Q: What does r2SCAN+rVV10 give for one Ne atom in densified amorphous SiO2 network (at one cell's bottleneck, centred 1.93 Å from the nearest atom of the undisturbed glass, closest contact Ne to O 2.20 Å, at the transition state) (remark: the glass is a bond-switching model)?
A: The harmonic vibrational frequency of the guest's highest mode with the glass atoms frozen is 390 1/cm and the guest harm. vib. freq. (2nd highest, glass fixed) is 210 1/cm.

Q: What does r2SCAN+rVV10 give for one CH4 molecule in organosilicate glass (SiCOH) with one methyl group to each Si (modelled as Si22C22O33H66) (at one cell's lowest site, centred 2.81 Å from the nearest atom of the undisturbed glass, closest contact H to H 2.43 Å, at rest) (remark: the glass is a bond-switching model)?
A: The harmonic vibrational frequency of the guest's highest mode with the glass atoms frozen is 3130 1/cm, the guest harm. vib. freq. (2nd highest, glass fixed) is 3130 1/cm, the harmonic vibrational frequency of the guest's 3rd highest mode with the glass atoms frozen is 3120 1/cm, the 4th largest harmonic wavenumber of the guest species with the host immobilized is 3000 1/cm, the 5th largest harmonic wavenumber of the guest species with the host immobilized is 1540 1/cm and the 6th largest harmonic wavenumber of the guest species with the host immobilized is 1540 1/cm.

Q: What does r2SCAN+rVV10 give for one NO molecule in amorphous hydrogenated silicon carbonitride (a-SiCN:H) containing 21 at.% hydrogen (Si46N32C26H28 model) (at one cell's bottleneck, centred 1.83 Å from the nearest atom of the undisturbed glass, closest contact O to H 1.93 Å, at the transition state) (remark: the glass is a bond-switching model; the search can miss sites where the gas takes an electron or reacts; for the intact gas, which may also react with the glass; the gas reacts beyond the saddle)?
A: The harmonic vibrational frequency of the guest's highest mode with the glass atoms frozen is 1780 1/cm, the guest harm. vib. freq. (2nd highest, glass fixed) is 370 1/cm, the harmonic vibrational frequency of the guest's 3rd highest mode with the glass atoms frozen is 310 1/cm, the 4th largest harmonic wavenumber of the guest species with the host immobilized is 160 1/cm and the 5th largest harmonic wavenumber of the guest species with the host immobilized is 150 1/cm.

Task: estimate the r2SCAN+rVV10 result for one Ar atom in low-k organosilicate glass (SiCOH) with a 2:3 CH3:Si ratio (Si27C18O45H54 supercell) (at one cell's lowest site, centred 2.79 Å from the nearest atom of the undisturbed glass, closest contact Ar to H 2.89 Å, at rest) (remark: the glass is a bond-switching model).
Answer: harmonic vibrational frequency of the guest's highest mode with the glass atoms frozen 70 1/cm, guest harm. vib. freq. (2nd highest, glass fixed) 60 1/cm and harmonic vibrational frequency of the guest's 3rd highest mode with the glass atoms frozen 40 1/cm

Q: What does r2SCAN+rVV10 give for one CO molecule in a-SiO2 (1 OH per 6 Si, Si36O75H6 supercell) (at one cell's bottleneck, in a ring of 7 Si and 7 O atoms, centred 2.08 Å from the nearest atom of the undisturbed glass, closest contact O to O 2.45 Å, at the transition state) (remark: the glass is a bond-switching model)?
A: The harmonic vibrational frequency of the guest's highest mode with the glass atoms frozen is 2190 1/cm, the guest harm. vib. freq. (2nd highest, glass fixed) is 300 1/cm, the harmonic vibrational frequency of the guest's 3rd highest mode with the glass atoms frozen is 240 1/cm, the 4th largest harmonic wavenumber of the guest species with the host immobilized is 230 1/cm and the 5th largest harmonic wavenumber of the guest species with the host immobilized is 190 1/cm.

Q: What does r2SCAN+rVV10 give for one HF molecule in amorphous sp² network of BN (at one cell's lowest site, centred 2.47 Å from the nearest atom of the undisturbed glass, closest contact H to N 1.52 Å, at rest) (remark: the glass is a bond-switching model; for the intact gas, which may also react with the glass)?
A: The harmonic vibrational frequency of the guest's highest mode with the glass atoms frozen is 2590 1/cm, the guest harm. vib. freq. (2nd highest, glass fixed) is 1030 1/cm, the harmonic vibrational frequency of the guest's 3rd highest mode with the glass atoms frozen is 940 1/cm, the 4th largest harmonic wavenumber of the guest species with the host immobilized is 320 1/cm, the 5th largest harmonic wavenumber of the guest species with the host immobilized is 110 1/cm and the 6th largest harmonic wavenumber of the guest species with the host immobilized is 80 1/cm.

Q: What does r2SCAN+rVV10 give for one Kr atom in hydrogenated a-C containing 36 atom % H (C96H54 supercell) (at one cell's bottleneck, centred 1.49 Å from the nearest atom of the undisturbed glass, closest contact Kr to H 1.94 Å, at the transition state) (remark: the glass is a bond-switching model)?
A: The harmonic vibrational frequency of the guest's highest mode with the glass atoms frozen is 290 1/cm and the guest harm. vib. freq. (2nd highest, glass fixed) is 160 1/cm.

Task: estimate the r2SCAN+rVV10 result for one Cl2 molecule in amorphous Si-O-C network in which 9% of the atoms are C and none are H (model stoichiometry Si42C10O64) (at one cell's lowest site, centred 3.26 Å from the nearest atom of the undisturbed glass, closest contact Cl to O 3.04 Å, at rest) (remark: the glass is a bond-switching model; for the intact gas, which may also react with the glass).
Answer: harmonic vibrational frequency of the guest's highest mode with the glass atoms frozen 540 1/cm, guest harm. vib. freq. (2nd highest, glass fixed) 90 1/cm, harmonic vibrational frequency of the guest's 3rd highest mode with the glass atoms frozen 70 1/cm, 4th largest harmonic wavenumber of the guest species with the host immobilized 60 1/cm, 5th largest harmonic wavenumber of the guest species with the host immobilized 50 1/cm and 6th largest harmonic wavenumber of the guest species with the host immobilized 30 1/cm

Task: estimate the r2SCAN+rVV10 result for one NO molecule in Si4O5N2 in the amorphous state (at one cell's bottleneck, in a ring of 7 Si, 4 N and 3 O atoms, centred 1.99 Å from the nearest atom of the undisturbed glass, closest contact N to N 2.38 Å, at the transition state) (remark: a learned potential made the glass; the search can miss sites where the gas takes an electron or reacts).
Answer: harmonic vibrational frequency of the guest's highest mode with the glass atoms frozen 1910 1/cm, guest harm. vib. freq. (2nd highest, glass fixed) 310 1/cm, harmonic vibrational frequency of the guest's 3rd highest mode with the glass atoms frozen 290 1/cm, 4th largest harmonic wavenumber of the guest species with the host immobilized 240 1/cm and 5th largest harmonic wavenumber of the guest species with the host immobilized 190 1/cm

Task: estimate the r2SCAN+rVV10 result for one CO2 molecule in amorphous organosilicate dielectric (SiCOH) with a CH2 bridge fraction of 0.25 (model composition Si32C16O48H32) (at one cell's lowest site, centred 2.94 Å from the nearest atom of the undisturbed glass, closest contact O to H 2.75 Å, at rest) (remark: the glass is a bond-switching model).
Answer: harmonic vibrational frequency of the guest's highest mode with the glass atoms frozen 2410 1/cm, guest harm. vib. freq. (2nd highest, glass fixed) 1350 1/cm, harmonic vibrational frequency of the guest's 3rd highest mode with the glass atoms frozen 640 1/cm, 4th largest harmonic wavenumber of the guest species with the host immobilized 640 1/cm, 5th largest harmonic wavenumber of the guest species with the host immobilized 90 1/cm and 6th largest harmonic wavenumber of the guest species with the host immobilized 80 1/cm

Task: estimate the r2SCAN+rVV10 result for one HF molecule in hydrogenated amorphous silicon-carbon alloy (a-SiC:H) with 42 at.% H (model composition Si40C44H60) (at one cell's bottleneck, in a ring of 12 Si and 12 C atoms, centred 1.52 Å from the nearest atom of the undisturbed glass, closest contact H to H 1.15 Å, at the transition state) (remark: the glass is a bond-switching model).
Answer: harmonic vibrational frequency of the guest's highest mode with the glass atoms frozen 3010 1/cm, guest harm. vib. freq. (2nd highest, glass fixed) 770 1/cm, harmonic vibrational frequency of the guest's 3rd highest mode with the glass atoms frozen 640 1/cm, 4th largest harmonic wavenumber of the guest species with the host immobilized 390 1/cm and 5th largest harmonic wavenumber of the guest species with the host immobilized 230 1/cm

Q: What does r2SCAN+rVV10 give for one NH3 molecule in 7 at.% F-doped silica glass (SiOF) modeled as Si36F8O68 (at one cell's lowest site, centred 2.32 Å from the nearest atom of the undisturbed glass, closest contact H to F 2.00 Å, at rest) (remark: the glass is a bond-switching model)?
A: The 7th largest harmonic wavenumber of the guest species with the host immobilized is 810 1/cm, the 8th largest harmonic wavenumber of the guest species with the host immobilized is 780 1/cm, the 9th largest harmonic wavenumber of the guest species with the host immobilized is 390 1/cm, the 10th largest harmonic wavenumber of the guest species with the host immobilized is 270 1/cm, the 11th largest harmonic wavenumber of the guest species with the host immobilized is 220 1/cm and the 12th largest harmonic wavenumber of the guest species with the host immobilized is 200 1/cm.

Task: estimate the r2SCAN+rVV10 result for one NO molecule in hydrogenated amorphous silicon nitride (a-SiN:H, 20 at.% H, Si44N62H26 supercell) (at one cell's lowest site, centred 2.2 Å from the nearest atom of the undisturbed glass, closest contact N to H 2.25 Å, at rest) (remark: the glass is a bond-switching model; the search can miss sites where the gas takes an electron or reacts).
Answer: harmonic vibrational frequency of the guest's highest mode with the glass atoms frozen 1900 1/cm, guest harm. vib. freq. (2nd highest, glass fixed) 220 1/cm, harmonic vibrational frequency of the guest's 3rd highest mode with the glass atoms frozen 180 1/cm, 4th largest harmonic wavenumber of the guest species with the host immobilized 130 1/cm and 5th largest harmonic wavenumber of the guest species with the host immobilized 90 1/cm

Q: What does r2SCAN+rVV10 give for one N2 molecule in Al2O3 in the amorphous state (at one cell's bottleneck, centred 1.65 Å from the nearest atom of the undisturbed glass, closest contact N to Al 1.89 Å, at the transition state) (remark: a learned potential made the glass; bonds of the glass change; for the intact gas, which may also react with the glass; the gas only turns or shifts at the saddle; the gas is partly an ion, which semilocal DFT favours; a lower path may be missing)?
A: The harmonic vibrational frequency of the guest's highest mode with the glass atoms frozen is 2480 1/cm, the guest harm. vib. freq. (2nd highest, glass fixed) is 470 1/cm, the harmonic vibrational frequency of the guest's 3rd highest mode with the glass atoms frozen is 420 1/cm, the 4th largest harmonic wavenumber of the guest species with the host immobilized is 410 1/cm and the 5th largest harmonic wavenumber of the guest species with the host immobilized is 350 1/cm.

Q: What does r2SCAN+rVV10 give for one CO2 molecule in PSG with a cation fraction P/(P + Si) of 1/9 (model Si32P4O74) (at one cell's bottleneck, in a ring of 8 Si, 2 P and 10 O atoms, centred 2.21 Å from the nearest atom of the undisturbed glass, closest contact C to O 2.60 Å, at the transition state) (remark: the glass is a bond-switching model)?
A: The 7th largest harmonic wavenumber of the guest species with the host immobilized is 170 1/cm and the 8th largest harmonic wavenumber of the guest species with the host immobilized is 150 1/cm.

Task: estimate the r2SCAN+rVV10 result for one H2O molecule in Ta3N5 in the amorphous state (at one cell's lowest site, centred 2.25 Å from the nearest atom of the undisturbed glass, closest contact H to N 1.71 Å, at rest) (remark: a learned potential made the glass; for the intact gas, which may also react with the glass).
Answer: 7th largest harmonic wavenumber of the guest species with the host immobilized 380 1/cm, 8th largest harmonic wavenumber of the guest species with the host immobilized 270 1/cm and 9th largest harmonic wavenumber of the guest species with the host immobilized 210 1/cm